When the AlI adsorbate on Mo(110) is calculated with r²SCAN+rVV10//rev-vdW-DF2 (remark: the same calculation in rev-vdW-DF2 missed its lab check on binding energies), the Gibbs adsorption energy within the harmonic approximation at 200 °C and 10 Pa is -2.44 eV, the Gibbs adsorption energy within the harmonic approximation at 300 °C and 10 Pa is -2.20 eV and the Gibbs adsorption energy within the harmonic approximation at 400 °C and 10 Pa is -1.96 eV.
We ran HSE06 hybrid DFT on hydrogen interstitial (H_i) in amorphous In$_{2}$O$_{3}$ (mean over 18 sites with 3 In around the hydroxyl's O, Fermi level at the conduction band minimum, against ½H2) (remark: a learned potential made the glass; not checked against measurements) and found that its formation energy of the defect in the +1 charge state is -1.37 eV.
When the reaction C5H13O3Si* + H* → C5H14O3Si at a full inhibitor layer of trimethoxy(propyl)silane (bound by Si(nPr)(OMe)3 + H* → SiC5H13O2* + CH4O; 2.5 per nm²) on amorphous HfO$_{2}$ with 6.7 OH/nm² (supercell area of 1.19 nm²) is calculated with transition-state theory on HSE06-D3(BJ)//r²SCAN+rVV10 (remark: r2SCAN+rVV10 missed its lab check on layers' densities and losses; a higher saddle may lie on the way; one patch of a glass that a learned potential made; the loss may only thin the layer), the log10(r$_{net}$ / s⁻¹) per site at 150 °C, competing reactions neglected is -3.2, the log10(r$_{net}$ / s⁻¹) per site at 250 °C, competing reactions neglected is 1.6, the log10(r$_{net}$ / s⁻¹) per site at 350 °C, competing reactions neglected is 4.8 and the log10(r$_{net}$ / s⁻¹) per site at 450 °C, competing reactions neglected is 6.8.
When the gas-phase EI fragmentation Si(OSiH$_{3}$) + e⁻ → [SiH$_{3}$O]⁺ (rearrangement ion) + Si + 2e⁻ is calculated with ωB97M-V//ωB97X-D3(BJ) (remark: not checked against measurements), the E$_{th}$ (thermochemical, 0 K) is 11.36 eV.
When initially bare Al(110), after adsorbing 13.3 O per nm² (0.90 nm² cell) is calculated with RPBE//r²SCAN+rVV10 (remark: a rebuilt layer, which a real surface needn't reach; r2SCAN+rVV10 missed its lab check on level shifts), the vacuum level relative to the Fermi level is 4.21 eV and the Δφ vs. the unmodified surface is 0.18 eV.
We ran r2SCAN meta-GGA on Sn at the Mo(110)/TiN(111) coincidence interface with Ti-terminated TiN (substituting at the most open Mo lattice site, areal density one solute per 0.98 nm², 14:13 cell matching, rotation angle 0.8°, TiN in-plane strains of 0.2% and -2.7%) (remark: not checked against measurements; an idealized interface, with no sites tried inside the TiN) and found that its energy change on moving the solute from a substitutional site in bulk Mo to the segregation site is -0.69 eV.
We ran scalar-relativistic r²SCAN on an isolated pair of neutral Be and Co atoms (lowest electronic state found, positive if the Co end is positive) and found that its μ at 0.1 Å separation is -0.87 D, its μ at 0.125 Å separation is -0.96 D, its μ at 0.15 Å separation is -1.00 D, its μ at 0.2 Å separation is -1.08 D, its μ at 0.25 Å separation is -1.27 D and its μ at 0.3 Å separation is -1.55 D.
When a surface O atom (bonded to H and 2 Al, and to Zn of the adsorbate; donating 2 H bonds to O; level with the adsorbate-free surface's top heavy atom) beside intact adsorbed ZnEt2 on hydroxylated α-Al$_{2}$O$_{3}$(0001) termination with 15.3 μ-OH/nm² (adsorbed at an areal density of 0.73/nm²) is calculated with PBEsol ΔSCF on r²SCAN+rVV10 geometries (remark: its lab check passed, but had no case like this), the O 1s core-electron binding energy (CEBE) from the adsorbate-free substrate's vacuum level on a scale anchored to one measured line is 535.76 eV and the O 1s CLS relative to the substrate component is 1.42 eV.
We ran r²SCAN+rVV10 on HfO$_{2}$ in the polar orthorhombic Pca2_1 structure with Al replacing 3.12% and Gd replacing 3.12% of the cations, charge-balanced by vacancies on 1.56% of the O sites (stress-free, one SQS (Hf$_{30}$AlGdO$_{63}$), homogeneous switching, polar layers become spacers and spacers become polar) (remark: not checked against measurements) and found that its energy of the switched state relative to the initial state, with the dopant sites unchanged is 20.8 meV per formula unit and its P$_{s}$ = ΔP/2 along the c axis is 47.6 μC cm⁻².
We ran HSE06 ΔSCF on r²SCAN+rVV10 geometries on a surface N atom (bonded to 2 H and Si, and to Al of the adsorbate; donating an H bond to N; level with the adsorbate-free surface's top heavy atom; one of 2 alike) beside the adsorbed product of the step N-AlEt2* + NH3 → N-AlEt(NH2)* + C2H6 (earlier: AlEt3 monomer binds at N-H and loses Et as C2H6) on β-Si$_{3}$N$_{4}$(0001) termination carrying 6.0 NH$_{2}$ + 6.0 NH per nm² (adsorbed at an areal density of 0.67/nm²) (remark: its lab check passed, but had no case like this; the product may have lower forms) and found that its N 1s core-electron binding energy (CEBE) from the adsorbate-free substrate's vacuum level on a scale anchored to one measured line is 402.82 eV and its N 1s CLS relative to the substrate component is 2.38 eV.
We ran r²SCAN-D4//PBE0-D3(BJ) on the gas-phase reaction SiCl3OCH3 → SiCl3O + CH3 (remark: not checked against measurements) and found that its 298 K enthalpy of reaction is 376.8 kJ/mol.
When the F interstitial (F$_\text{i}$) in hexagonal gallium nitride (charge 0, spin 1/2, about Cs symmetry, nucleus: Ga with 4 N at 1.96 to 1.97 Å, 2.63 Å from the atom with the most spin) is calculated with HSE06 hybrid DFT (remark: this charge is never the stable one; the isotropic part lacks core polarization), the ⁶⁹Ga isotropic hyperfine coupling is -37.2 MHz and the anisotropic part (A∥ − a$_{iso}$)/2 of the ⁶⁹Ga hyperfine interaction is 1.02 MHz.
When diffusion of the interstitial C along the (112)[1-10] symmetric tilt grain boundary in C11b WSi2 is calculated with RPBE (remark: not checked against measurements), the E$_{seg}$ relative to the same defect in bulk WSi$_{2}$ (negative = bound) is -2.08 eV.
When an H atom (neighbours Ga at 1.60 Å (which has 3 O), Ga at 2.12 Å (4 O); nearest O at 2.48 and 2.58 Å) at interstitial H (charge -1; as H on metal; nearest metals Ga at 1.6 Å, Ga at 2.1 Å, Zn at 2.9 Å, Ga at 3.2 Å and Ga at 3.2 Å) in In-Ga-Zn oxide (amorphous, 2:1:2 metal atomic ratio) is calculated with r2SCAN meta-GGA (remark: such values missed their lab check, which had only other elements; a learned potential made the glass; usually not the lowest form at this charge), the ²H C_Q is 0.077 MHz and the EFG tensor asymmetry is 0.07.
When an O atom (neighbours Ga at 1.83 Å (which has 4 O), Ga at 1.85 Å (4 O), Zn at 1.97 Å (4 O)) in InGaZnO$_{4}$ quenched into the amorphous state at 3 K ps⁻¹ (quenched, defect-free, sample ID 3, 1 eV broadening applied, energy calibrant: measured ZnO peak) is calculated with LAK with a full core hole on r²SCAN geometries (remark: such values missed their lab check; a learned potential made the glass), the O K-edge XANES onset energy at σ = 0.25 Mb is 532.79 eV, the absorption-weighted mean photon energy ⟨E⟩ at the O K edge from 528 to 548 eV is 538.70 eV, the 1st peak energy in O K-XANES (of 3 peaks) is 535.1 eV, the O K-edge photoabsorption peak location (no. 2 of 3) is 542.2 eV and the energy of the 3rd of 3 peaks in the O K-edge XAS spectrum is 545.0 eV.
When gaseous Ti(vinyl)Cl3 (name: trichloro(vinyl)titanium) is calculated with binary-encounter-Bethe (BEB) theory on Hartree-Fock orbitals with an ωB97M-V threshold (remark: not checked against measurements; Hartree-Fock's electronic state may differ from DFT's), the total EI cross section (12 eV) is 0.188 Å², the total EI cross section (15 eV) is 1.63 Å², the total EI cross section (20 eV) is 5.59 Å², the total EI cross section (30 eV) is 10.9 Å², the total EI cross section (50 eV) is 15.4 Å² and the total EI cross section (70 eV) is 16.3 Å².
When the fourth intermediate in the aqueous cleavage of the Si-N bond of SiF3-NHSiH3 (a cluster model of silicon nitride) by water (helped by H2PO4⁻) (3 further explicit waters, etchant at 1 mol/L, associative path; at this point: adduct) is calculated with ωB97M-V/SMD//B3LYP-D4, the Si-N Wiberg bond order (bond to the leaving group) is 0.41, the IAO atomic charge at the Si centre is 1.92 e and the leaving-nitrogen IAO charge is -0.93 e.
When the reaction Si-OH + NH3 → Si-NH2 + H2O of one molecule with one Si-OH bond in amorphous SiO2 with one OH group to six Si (modelled as Si36O75H6) (at one 1.61 Å bond picked as typical, with the attacked Si bonded to 4 O, and the leaving O to 1 H and 1 Si at an angle of 119° to the bond) is calculated with r²SCAN+rVV10 (remark: this method missed its lab check on reaction energies; the glass is a bond-switching model), the Gibbs energy of reaction Δ$_{r}$G (25 °C, by-product as a free gas, all partial pressures 1 bar) is 0.41 eV, the Gibbs energy of reaction Δ$_{r}$G (400 °C, by-product as a free gas, all partial pressures 1 bar) is 0.38 eV and the Gibbs energy of reaction Δ$_{r}$G (900 °C, by-product as a free gas, all partial pressures 1 bar) is 0.33 eV.
We ran DFT (PBEsol) on the band of the skeletal bend at C bonded to As and three C (mixed with the bend of AsH bonded to Al and C; bend of AsH bonded to three Al; the 2nd highest in wavenumber of 3 such; one mode per cell) at the reacting site after the step AsH2C(CH3)3(g) → AsHC(CH3)3* + H* (at two bonded surface atoms (bare Al and bare As)) on clean AlAs(110) (simulation cell of 1.4 nm²) (remark: not checked against measurements; the product may have lower forms) and found that its infrared intensity per cell for polarization perpendicular to the surface is 0.2 km/mol.
When dissociative electron attachment to gas-phase RhOI yielding O⁻ and RhI is calculated with r²SCAN-D4//ωB97X-D3(BJ) (remark: not checked against measurements), the E$_{th}$ (thermochemical, 0 K) is 2.76 eV.
We ran ωB97M-V/C-PCM//B3LYP-D4 on the oxidative attack of H$_{2}$O$_{2}$ on the Si–Sn bond of the SiH$_{3}$–SnH$_{3}$ cluster model of SiGeSn in water (explicit solvation by 3 extra H2O, etchant conc. 1 M, nonconcerted oxidation, alternate mechanism to the lowest found) (remark: this method missed its lab check) and found that its overall free-energy barrier ΔG‡ (25 °C, largest climb from the reactants or any earlier minimum) is 130.7 kJ/mol.
When gaseous Mo(CO)(NO)⁻ (singlet, anion of: carbonyl(nitrosyl)molybdenum) is calculated with ωB97X-D3(BJ), the molybdenum–carbon distance is 1.898 angstrom, the molybdenum–nitrogen distance is 1.734 angstrom and the C-Mo-N bond angle is 87 degrees.
We ran rev-vdW-DF2 on the band of the bend of OH bonded to In and Si (one mode per cell) at the reacting site after the step O-H* + InMe3 → O-InMe2* + CH4 on α-cristobalite SiO2(101) with 4.9 single silanols per nm² (1.6 nm² cell) (remark: such values missed their lab check in r2SCAN+rVV10; the product may have lower forms) and found that its harmonic frequency ω is 1076 cm⁻¹.
When a vacancy of Hf in HfZrO4 [Pc] (polar orthorhombic phase, Hf and Zr in alternate (001) planes, charge -1, spin 1/2, about C1 symmetry, nucleus: Zr with 7 O at 2.07 to 2.42 Å, 3.26 Å from the atom with the most spin) is calculated with PBEsol on HSE06 geometries (remark: the state is in doubt; the isotropic part lacks core polarization), the b(⁹¹Zr) (axial hf coupling, A∥ = a + 2b) is 0.03 MHz.